At the DFT-r2SCAN level, antimony-121 Mössbauer spectra of Ni₂Y₂Sb [P4/mbm] shows an isomer shift against InSb (Sb) of 1.86 mm/s, a quadrupole coupling (Sb) of 7.89 mm/s, a field gradient Vzz (Sb) of -18.0 ×10²¹ V/m² and a field gradient's asymmetry (Sb) of 0.00. According to r2SCAN+rVV10, antimony-121 Mössbauer spectra of Rh₂LaBaSb₂ [P3̄m1] has an isomer shift against InSb (Sb) of 1.59 mm/s and a quadrupole coupling (Sb) of -0.70 mm/s. According to DFT-r2SCAN, antimony-121 Mössbauer spectra of Pd₈SiSb₂ [C2/m] has an isomer shift against InSb (Sb) of 1.72 mm/s, a quadrupole coupling (Sb) of 1.18 mm/s, a field gradient Vzz (Sb) of -2.69 ×10²¹ V/m² and a field gradient's asymmetry (Sb) of 0.90. At the r2SCAN+rVV10 level, the 121Sb Mössbauer spectrum of HgSbAs [P3m1] shows an isomer shift against InSb (Sb) of -2.91 mm/s, a quadrupole coupling (Sb) of 1.91 mm/s, a field gradient Vzz (Sb) of -4.35 ×10²¹ V/m² and a field gradient's asymmetry (Sb) of 0.00. According to r2SCAN+rVV10, antimony-121 Mössbauer spectra of Mn₃Sb₂O₄I₄ [Cmce] has an isomer shift against InSb (Sb) of -3.71 mm/s, a quadrupole coupling (Sb) of 16.64 mm/s, a field gradient Vzz (Sb) of -38.0 ×10²¹ V/m² and a field gradient's asymmetry (Sb) of 0.53. According to DFT-r2SCAN, antimony-121 Mössbauer spectra of EuSbO₂I [Cmcm] has an isomer shift against InSb (Sb) of -4.36 mm/s, a quadrupole coupling (Sb) of 11.15 mm/s, a field gradient Vzz (Sb) of -25.4 ×10²¹ V/m² and a field gradient's asymmetry (Sb) of 0.19. According to DFT-r2SCAN, antimony-121 Mössbauer spectra of In₃Zr₁₂Sb [Pmmm] has an isomer shift against InSb (Sb) of 2.42 mm/s, a quadrupole coupling (Sb) of -0.38 mm/s, a field gradient Vzz (Sb) of 0.86 ×10²¹ V/m² and a field gradient's asymmetry (Sb) of 0.45. According to DFT-r2SCAN, antimony-121 Mössbauer spectra of PtAgSbO₆ [P3̄1c] has an isomer shift against InSb (Sb) of 6.41 mm/s, a quadrupole coupling (Sb) of -3.19 mm/s, a field gradient Vzz (Sb) of 7.27 ×10²¹ V/m² and a field gradient's asymmetry (Sb) of 0.00. At the r2SCAN+rVV10 level, the 121Sb Mössbauer spectrum of Y4SbTe2S [P2/m] shows an isomer shift against InSb (Sb) of 1.69 mm/s, a quadrupole coupling (Sb) of -0.62 mm/s, a field gradient Vzz (Sb) of 1.42 ×10²¹ V/m² and a field gradient's asymmetry (Sb) of 0.67. According to r2SCAN+rVV10, antimony-121 Mössbauer spectra of Cu₂YSb₂O₄Se₂ [I4/mmm] has an isomer shift against InSb (Sb) of -5.89 mm/s, a quadrupole coupling (Sb) of 7.89 mm/s, a field gradient Vzz (Sb) of -18.0 ×10²¹ V/m² and a field gradient's asymmetry (Sb) of 0.00. According to DFT-r2SCAN, antimony-121 Mössbauer spectra of ErLi₃Sb₂ [P3̄m1] has an isomer shift against InSb (Sb) of 1.78 mm/s, a quadrupole coupling (Sb) of -0.18 mm/s, a field gradient Vzz (Sb) of 0.40 ×10²¹ V/m² and a field gradient's asymmetry (Sb) of 0.00. According to r2SCAN+rVV10, antimony-121 Mössbauer spectra of Ag₃Sb₂F₁₈ [P2₁/c] has an isomer shift against InSb (Sb) of 9.80 mm/s, a quadrupole coupling (Sb) of -4.39 mm/s, a field gradient Vzz (Sb) of 10.0 ×10²¹ V/m² and a field gradient's asymmetry (Sb) of 0.33. At the DFT-r2SCAN level, antimony-121 Mössbauer spectra of Cu₃Er₃Sb₄ [I4̄3d] shows an isomer shift against InSb (Sb) of 1.26 mm/s, a quadrupole coupling (Sb) of 7.25 mm/s, a field gradient Vzz (Sb) of -16.5 ×10²¹ V/m² and a field gradient's asymmetry (Sb) of 0.00. At the r2SCAN+rVV10 level, antimony-121 Mössbauer spectra of CdK₂Cs₂Sb₂ [R3̄m] shows an isomer shift against InSb (Sb) of 0.52 mm/s, a quadrupole coupling (Sb) of -6.90 mm/s, a field gradient Vzz (Sb) of 15.7 ×10²¹ V/m² and a field gradient's asymmetry (Sb) of 0.00. At the DFT-r2SCAN level, antimony-121 Mössbauer spectra of Rh₃La₂Sb₂ [I2₁3] shows an isomer shift against InSb (Sb) of 0.60 mm/s, a quadrupole coupling (Sb) of 8.86 mm/s, a field gradient Vzz (Sb) of -20.2 ×10²¹ V/m² and a field gradient's asymmetry (Sb) of 0.00. At the r2SCAN+rVV10 level, antimony-121 Mössbauer spectra of anti-Th3P4-type La₄Sb₃ shows an isomer shift against InSb (Sb) of 1.28 mm/s, a quadrupole coupling (Sb) of -2.92 mm/s, a field gradient Vzz (Sb) of 6.67 ×10²¹ V/m² and a field gradient's asymmetry (Sb) of 0.00. According to DFT-r2SCAN, antimony-121 Mössbauer spectra of RhSbF₆ [Fm3̄m] has an isomer shift against InSb (Sb) of -11.22 mm/s and a quadrupole coupling (Sb) of 0.00 mm/s. According to r2SCAN+rVV10, antimony-121 Mössbauer spectra of ZnLa₂Sb [Amm2] has an isomer shift against InSb (Sb) of 1.34 mm/s, a quadrupole coupling (Sb) of 3.54 mm/s, a field gradient Vzz (Sb) of -8.08 ×10²¹ V/m² and a field gradient's asymmetry (Sb) of 0.20. At the r2SCAN+rVV10 level, antimony-121 Mössbauer spectra of Ca₂Sb [P4/nmm] shows an isomer shift against InSb (Sb) of 1.55 mm/s, a quadrupole coupling (Sb) of -0.65 mm/s, a field gradient Vzz (Sb) of 1.49 ×10²¹ V/m² and a field gradient's asymmetry (Sb) of 0.00. At the r2SCAN+rVV10 level, the 121Sb Mössbauer spectrum of Ga4SbAs3 [P-43m] shows an isomer shift against InSb (Sb) of 1.13 mm/s and a quadrupole coupling (Sb) of 0.00 mm/s. According to r2SCAN+rVV10, antimony-121 Mössbauer spectra of LiK₂SbBr₆ [R3̄] has an isomer shift against InSb (Sb) of -9.88 mm/s, a quadrupole coupling (Sb) of -0.24 mm/s, a field gradient Vzz (Sb) of 0.56 ×10²¹ V/m² and a field gradient's asymmetry (Sb) of 0.00. At the DFT-r2SCAN level, antimony-121 Mössbauer spectra of InCa₂SbO₆ [C2/m] shows an isomer shift against InSb (Sb) of 8.43 mm/s, a quadrupole coupling (Sb) of 0.48 mm/s, a field gradient Vzz (Sb) of -1.10 ×10²¹ V/m² and a field gradient's asymmetry (Sb) of 0.72. According to r2SCAN+rVV10, antimony-121 Mössbauer spectra of Sn₂CaSb [P4/mmm] has an isomer shift against InSb (Sb) of -1.85 mm/s, a quadrupole coupling (Sb) of -11.98 mm/s, a field gradient Vzz (Sb) of 27.3 ×10²¹ V/m² and a field gradient's asymmetry (Sb) of 0.00. According to DFT-r2SCAN, antimony-121 Mössbauer spectra of Sn₂Au₆Sb [C2/m] has an isomer shift against InSb (Sb) of -2.81 mm/s, a quadrupole coupling (Sb) of 3.30 mm/s, a field gradient Vzz (Sb) of -7.52 ×10²¹ V/m² and a field gradient's asymmetry (Sb) of 0.66.